Computed values

crystal	system	theory	remark	result
polar orthorhombic (Pca21) ZrO₂ with Si on 3.12% of the cation sites and Ce on 3.12% of the cation sites	stress-free, one quasi-random Zr30SiCeO64 cell, uniform polarization reversal with the polar and spacer layers swapping roles	r²SCAN	the same calculation in r2SCAN+rVV10 missed its lab check; real films switch at far lower fields	intrinsic Ec from the steepest slope of the path (forward) 5.3 MV/cm; intrinsic coercive field for backward switching, from the steepest slope of the energy path 5.2 MV/cm
hydroxylated β-Ga₂O₃(010) surface (5.8 terminal OH nm⁻², 5.8 bridging OH nm⁻²)	reaction O-H* + Ti(OiPr)4 → O-Ti(OiPr)3* + iPrOH (first ligand exchange), 1.37 nm² cell	r²SCAN+rVV10	crowded by its periodic images	ZPE correction to the activation barrier, relative to the adsorbed state -0.09 eV; zero-point vibrational energy (ZPVE) correction to the TS energy, relative to the separated reactants -0.10 eV
gas-phase reaction SiH₂Cl₂ + CH₃C(O)OH → SiHCl₂OC(CH₃)(O) + H₂	-	transition-state theory with Eckart tunneling on ωB97M-V//ωB97X-D3(BJ)	this method missed its lab check on rates	common logarithm of the limiting high-pressure reaction probability per collision at 100 °C -16.3; common logarithm of the limiting high-pressure reaction probability per collision at 200 °C -14.2; common logarithm of the limiting high-pressure reaction probability per collision at 300 °C -12.7; common logarithm of the limiting high-pressure reaction probability per collision at 400 °C -11.7
amorphous SiO2 with 4.1 OH per nm²	band of the O-H stretch of hydrogen-bonded OH bonded to Hf (one mode per cell) at the reacting site before the step O-H* + O-Hf(OH)3* → (O)2Hf(OH)2* + H2O (earlier: HfCl4 binds at O-H and loses Cl as HCl, then H2O replaces the grafted group's Cl with OH, releasing HCl (three times)), 1.5 nm² cell	PBEsol	one small patch, and a learned potential made the glass	⟨d⟩ of the stretching bonds 0.978 Å